First-principles data

## rocksalt CdO, ε_biax = -2% in the (001) plane
DFT-r2SCAN results
E(ε) − E(0): 7.882 meV atom⁻¹
⟨σ∥⟩ (tension positive): -5.106 GPa
DOS within ~0.2 eV of EF: 0.038 states/eV per atom

## Ti6NbAl5 (P2/m), +1.5% shear, axes [100] and [010]
PET-OMAD-S (machine-learned potential) results
E(ε) − E(0): 0.903 meV atom⁻¹
σ_shear: 1.194 GPa

## Au2Ag2Ga (P4/mbm), -3% uniaxial strain along [110], other dimensions held
DFT-r2SCAN results
remark: doubtful
E(ε) − E(0): 8.636 meV atom⁻¹

## CuAuBi2Te6 (Cm), uniaxial ε_[001] = +2.4%, ε⊥ = 0
CHGNet 0.3.0 (machine-learned potential) results
remark: doubtful: it relaxed to a cell whose proportions differ from the given one's by over 8%
E(ε) − E(0): 1.632 meV atom⁻¹
uniaxial stress (tension positive): 0.624 GPa

## α-Ga2O3 (R-3c), +2.4% biaxial strain in the (10-10) plane, other dimensions held
DFT-r2SCAN results
E(ε) − E(0): 16.96 meV atom⁻¹
⟨σ∥⟩ (tension positive): 11.31 GPa

## C6H9N3S2 (P21), ε_biax = -1.5% in the (001) plane
rVV10 results
E(ε) − E(0): 0.221 meV atom⁻¹
⟨σ∥⟩ (tension positive): -0.249 GPa

## Ag5Te2Se (C2/c), -1.2% biaxial strain in the (001) plane
DFT-r2SCAN results
E(ε) − E(0): 1.599 meV atom⁻¹
⟨σ∥⟩ (tension positive): -0.795 GPa

## ordered Mg0.25Zn0.75O (Pmc21), +3% shear, axes [010] and [001]
rigid-ion Morse (force field) results
E(ε) − E(0): 1.386 meV atom⁻¹
σ_shear: 1.262 GPa